DFT results

According to B3LYP-D4/C-PCM, the first transition state in the aqueous cleavage of the Si-Si bond of SiF3-SiH2PH2 (a cluster model of phosphorus-doped silicon) by water (3 further explicit waters, in pure water, associative path; at this point: Si-O forms and H transfer) has a d(Si–Si) for the bond to the leaving group of 2.345 Å, an imaginary frequency (absolute value) of 197 1/cm, a bond-forming Si–O distance of 2.270 Å and a bond angle between the attacking and departing groups of 177 deg.

At the B3LYP-D4/C-PCM level, the second intermediate in the aqueous oxidation of the Si-Si bond of Si(OH)3-Si(SiH3)3 (a cluster model of silicon) by peracetic acid (3 further explicit waters, etchant at 1 mol/L, multistep oxidation; at this point: adduct) shows a d(Si–Si) for the bond to the leaving group of 2.366 Å.